[TASK] tetragonal Fe6GaGe in P4/mmm, point defect Pb_Ge, on 1 of 4 sublattice sites: mean density of states in a window of roughly ±0.4 eV centred on EF = 0.543 states/eV per atom, spin polarization near the Fermi level = -38.34 %, total magnetic moment per cell = 64.35 μB, largest atomic spin magnetic moment = 2.799 μB
[DD-RSH-CAM] tetragonal sodium tetrathiotantalate in I-42m, vanadium-on-Ta substitution, on 1 of 5 sublattice sites: calculated widest band gap in the vicinity of the Fermi level = 4.778 eV, calculated energy separation between the highest filled and lowest empty states = 4.778 eV
[TASK] cubic TiRuAl2 in F-43m: calculated widest band gap in the vicinity of the Fermi level = 0.845 eV, calculated energy separation between the highest filled and lowest empty states = 0.845 eV
[optPBE-vdW] AgCu3 in P4/mmm (remark: doubtful: it includes the strain energy of another functional's geometry): ΔHf = 0.08 eV per atom
[HSE06] monoclinic Ba2Ag5BiS6 in C2/m, point defect As_S (next to 3 Ag, 2 Ba and 1 Bi), 8.33% As substitution: calculated widest band gap in the vicinity of the Fermi level = 1.657 eV, calculated energy separation between the highest filled and lowest empty states = 0.000 eV
[PBEsol] SrN in C2/m, O substituting for N (6-fold site), 1 in 16: mean density of states in a window of roughly ±0.4 eV centred on EF = 0.448 states/eV per atom
[LDA] hexagonal lanthanum scandate(11-20) slab in P-6m2, slab thickness = 14.8 Å: electron affinity (EA) = 4.42 eV
[PBEsol] K2MgZrSe4 in P2/m (remark: doubtful): static dielectric constant ε0 = 32.4
[HSE06] huntite-type LaFe3B4O12, point defect S_O (site 3 of 3), 4.17% S substitution (remark: not the ground state): calculated widest band gap in the vicinity of the Fermi level = 2.774 eV, calculated energy separation between the highest filled and lowest empty states = 2.774 eV, total magnetic moment per cell = 30 μB, largest atomic spin magnetic moment = 4.207 μB
[r²SCAN] ZrAu2Al2 in P4/nmm, (100) surface, 4.1 Å film: average distance from each atom to its closest neighbor = 2.523 angstrom, film thickness (nucleus to nucleus) = 3.384 angstrom, minimum atomic pair distance r_min = 2.442 angstrom
[r²SCAN] tetragonal ScMnPt2(100) slab in I4/mmm, slab thickness = 6.1 Å: mean density of states in a window of roughly ±0.2 eV centred on EF = 0.531 states/eV per atom, spin polarization near the Fermi level = -11.86 %, largest atomic spin magnetic moment = 4.481 μB
[WC] monoclinic zirconia(001) slab in P21/c, slab thickness = 10.4 Å: ionisation energy = 7.03 eV
[MS-PBEl] tetragonal WCr in P4/nmm (remark: doubtful: it includes the strain energy of another functional's geometry): ΔHf = 0.15 eV per atom
[r²SCAN] Mg4AgGa5 in P4/mmm, (101) surface, 8.9 Å film: average distance from each atom to its closest neighbor = 2.751 angstrom, film thickness (nucleus to nucleus) = 8.235 angstrom, minimum atomic pair distance r_min = 2.551 angstrom
[LDA] monoclinic ordered CuBS1.5Se0.5 in C2: calculated widest band gap in the vicinity of the Fermi level = 1.486 eV, calculated energy separation between the highest filled and lowest empty states = 1.486 eV
[r²SCAN] diyttrium carbide electride(10-11) slab in R-3m, slab thickness = 15.2 Å: average distance from each atom to its closest neighbor = 2.426 angstrom, film thickness (nucleus to nucleus) = 13.83 angstrom, minimum atomic pair distance r_min = 2.341 angstrom